DFT results

Within rMS-RPBEl, As3GaIn3P (space group P3m1) (+0.75% biaxial strain in the (0001) plane) is found to have a strain energy of 1.205 meV atom⁻¹ and an average in-plane stress (tensile positive) of 0.914 GPa.
Within r2SCAN, Y2Al3InN6 (space group P1) is found to have a median of the optical transition energies of 6.689 eV.
Al2Ga3In2P7 (space group R3m) (+1.5% uniaxial strain along [1-100]) was studied in GFN1-xTB (tight binding), where its volume per atom equals 23.2 Å3/atom.
Within HSE12, Cr2OTeBr2 (space group Pmmn) (at 1 GPa) is found to have a theoretical bandgap of 0.00 eV.
Within r2SCAN, CoPdSn (space group P4/nmm) (remark: doubtful: this method may have relaxed the cell to another structure than the given one) is found to have a density of states N(E) averaged over approximately EF ± 0.2 eV of 0.612 states/eV per atom, a spin polarization around the Fermi energy of -32.28 % and a maximum spin magnetic moment on a single atom of 1.971 μB.
A15 AuZr3 (space group Pm-3n) (-1.5% biaxial strain in the (111) plane) was studied in PBEsol, where its density of states N(E) averaged over approximately EF ± 0.2 eV equals 1.063 states/eV per atom and its average in-plane stress (tensile positive) equals -2.872 GPa.
Within HSE06+D3(BJ), C5H13N3O3 (space group P-1) (-2% biaxial strain in the (001) plane) (remark: doubtful) is found to have a conduction-band effective mass of 6.84 m_0.
Within HSE06, As3PPu4 (space group Pm-3m) is found to have a theoretical bandgap of 0.00 eV.
platinum manganese (MnPt) (space group Pmma) was studied in PBEsol+DMFT, where its largest lasting magnetic moment of any d shell in the paramagnetic regime equals 3.838 μB and its largest instantaneous d-shell magnetic moment equals 3.956 μB.
Hg3Ta (space group P-6m2) (on the lattice of TaAu3) was studied in HSE06, where its elastic Debye temperature θD equals 243.3 K.
Within GW (G0W0@r2SCAN), CaGe4O9 (space group C2) (+1% biaxial strain in the (010) plane) is found to have a theoretical minimum direct band gap of 5.700 eV.
MnO6RaTe (space group P312) (at 6 GPa) was studied in LAK, where its maximum spin magnetic moment on a single atom equals 2.853 μB.
Al2GaGeRhSc3Sn (space group Ima2) was studied in PET-MAD-S 1.6 (machine-learned potential), where its shear modulus (VRH average) equals 57.78 GPa, its modulus of elasticity (Hill average) equals 143.6 GPa, its highest Γ-point phonon frequency of the simulation cell equals 369.6 cm⁻¹, its energy relative to the Pm ordering equals 1.386 meV atom⁻¹, its polycrystalline Poisson's ratio ν (Hill average) equals 0.243 and its polycrystalline P-wave velocity equals 5.533 km s⁻¹.
Ta3GaC2 (space group P63/mmc) was studied in PBEsol, where its volume per atom equals 13.0 Å3/atom.
S3W2 (space group P2_1/m) (-0.5% biaxial strain in the (001) plane) was studied in PBEsol, where its volume per atom equals 15.9 Å3/atom.
Ni3In2Te2 (space group C2/m) (+0.5% biaxial strain in the (100) plane) was studied in r2SCAN, where its first-shell In bond distance (max.) equals 2.689 Å and its lattice strain perpendicular to the (100) planes equals -0.537 %.
Cd5HgS3Te3 (space group Cm) (+1.6% biaxial strain in the (001) plane, other dimensions held) was studied in HLE17, where its hole effective mass (harmonic mean over directions) equals 0.344 m_0.
Within PET-MAD-S 1.6 (machine-learned potential), CdS5Sr4 (space group I4/m) is found to have a softest optical mode frequency at q = 0 (negative if unstable) of -55.92 cm⁻¹.
Ag2ZnSiSSe3 (space group Cm) (-1.2% biaxial strain in the (001) plane) was studied in PET-OMAD-S (machine-learned potential), where its volume per atom equals 22.4 Å3/atom.
Rb2AgTlF6 (space group C2/m) (-2% uniaxial strain along [100]) was studied in HSE06, where its theoretical minimum direct band gap equals 2.667 eV, its strain energy equals 0.856 meV atom⁻¹ and its axial stress under uniaxial loading (tensile positive) equals -0.606 GPa.
AuPS2 (space group Pm) was studied in r2SCAN+D3(BJ) (remark: doubtful), where its hole effective mass (harmonic mean over directions) equals 0.820 m_0.
C20H17ClN2O4 (space group P1) (at 8 GPa) was studied in MGGAC (remark: doubtful), where its hole effective mass (harmonic mean over directions) equals 2.168 m_0.
sodium antimonite (NaSbO2) (space group C2/c) was studied in r2SCAN, where its conduction-band effective mass equals 0.39 m_0.
Within PBEsol, AlC2Hf4Se (space group P-6m2) (-0.75% biaxial strain in the (0001) plane) is found to have a theoretical bandgap of 0.00 eV.